YLiSi (P-62m): calculated and measured properties

Lattice constant a. Experiment gives 7.023 Å (Fe2P type). Calculations give 6.938 Å with PBEsol.

Lattice constant c. In the lab it is 4.212 Å (Fe2P type). Calculations give 4.206 Å with PBEsol.